DFT results

With r2SCAN+rVV10, we obtain for adsorbed atomic Cl on (2×1) Ge(100) in which every dimer has one OH at one end and one H at the other, the OH ends all on the same side of the row (adsorbate loading of 0.78 per nm²) (remark: a self-trapped state could be lower; the gap nearly closes, so it's sensitive to the cell and method) a shortest Cl(adsorbate)-Ge(surface) bond length of 2.88 Å and a shortest hydrogen bond donated by surface O-H groups, H···Cl distance of 2.26 Å.